Crystal	Symmetry	Functional	Result
Rh6SiAsP	I4mm	DFT (PBEsol)	calculated VBM–CBM gap 0.00 eV
Ca$_{2}$(O$_{2}$)Cl$_{2}$	C2/m	hybrid DFT (HSE06)	calculated min. direct gap 5.76 eV